Simulation summary

compound	space group	functional	E_form [eV/atom]
monoclinic Sr2FeSbO6	P21/c, no. 14	r²SCAN+U	-2.44